DFT results

- monoclinic In6S2Te7 (C2/m): LDA (remark: doubtful: it relaxed to a cell whose proportions differ from the given one's by over 8%) volume 27.6 Å³ per atom
- cubic LiMgNiPb (F-43m): PBEsol elastic constant C44 58.65 GPa, Poisson's ratio (Hill average) 0.257, longitudinal speed of sound in a polycrystal 3.988 km/s, transverse speed of sound in a polycrystal 2.281 km/s, elastic Debye temperature 298.7 K
- rhombohedral SnZn4SSe4 (R3m): LDA density of states within about 0.2 eV of the Fermi level 0.117 states/eV per atom
- triclinic CH8N4O4S (P-1): r²SCAN+D3(BJ) longest distance from H to its first shell of neighbours 1.052 Å
- monoclinic C16H6S6 (C2/c), under 6 GPa pressure: LDA mean electron mass 1.77 electron masses
- hexagonal MoAs (P6_3/mmc): r2SCAN elastic Debye temperature 486.6 K
- rhombohedral NaBrF2 (R-3m): SCAN+rVV10 mean electron mass 0.80 electron masses
- SO2 (I41/amd): r²SCAN+rVV10 energy relative to the Aea2 structure 1177 meV/atom